Compound, Space group, Case, Theory, Calculated smallest direct gap [eV]
Mg4HfSiO8, C2/m, uniaxially strained by +2% along [010], HSE06@PBE, 5.069
KNbO3, P4mm, -, hybrid DFT (HSE06), 3.811
K4BeP2, R-3m, -, AM05, 1.225
W4SeS7, R3m, "biaxial ε∥ = -1%, (0001) plane", PBE+D3(BJ), 1.531